HCO(ads) on Rh(211) precovered with cyclopentadienyl (Cp) groups at 1.7 per nm², surface cell area 1.78 nm²
functional: rev-vdW-DF2
remark: the search may have missed a lower arrangement of the layer
net Bader charge on the adsorbate: -0.32 e
work function change on adsorption: -0.01 eV
highest harmonic wavenumber of the adsorbate: 2821 cm-1

gaseous ZrH3(SH), name: trihydrido(sulfanyl)zirconium
functional: G0W0@ωB97X-D3(BJ)//ωB97X-D3(BJ)
remark: not checked against measurements
binding energy of occupied level 1 (counted from the highest, with levels of like energy grouped): 10.5 eV
binding energy of occupied level 2 (counted from the highest, with levels of like energy grouped): 11.0 eV
binding energy of occupied level 3 (counted from the highest, with levels of like energy grouped): 11.2 eV
binding energy of occupied level 4 (counted from the highest, with levels of like energy grouped): 11.8 eV
binding energy of occupied level 5 (counted from the highest, with levels of like energy grouped): 14.4 eV
binding energy of occupied level 6 (counted from the highest, with levels of like energy grouped): 22.3 eV